DFT results

- 4H-SiC, S_C-Ti_Si, 4H polytype, charge +1, spin 1/2, on the quasi-cubic site of C and the quasi-cubic site of Si, about Cs symmetry, nucleus: C with 4 Si at 1.87 to 1.89 Å, 4.05 Å from the atom with the most spin, mean of 2 alike: DD-PBE0 on HSE06 geometries (remark: not fully relaxed) isotropic ¹³C hyperfine coupling a 14.7 MHz, axial ¹³C hyperfine coupling b (A∥ = a + 2b) 0.99 MHz, net spin on the atom (in its Voronoi cell) 0.010 electrons